DFT results

In2MgO4 (Cmce) was studied in MACE-MPA-0 (machine-learned potential), where its ΔEf equals -1.9 eV/atom. La6C2SnSb (Fm-3m) was studied in WC, where its B0 equals 69 GPa.